Simulation summary

Crystal, Space group, System, Method, Remark, Vertical emission energy if radiative (electron capture at charge +1) [eV], Vertical photoionization energy (electron release from charge 0) [eV]
monoclinic HfO2, P21/c, "S on O's site, on the O site with 3 Hf neighbours at a mean 2.08 Å, net spin 1 μB at charge +1 and 0 μB at charge 0", DD-r²SCAN, it has rearranged away from the named sites; one charge is never the lowest (negative U); such values missed their lab check, 3.13, 5.71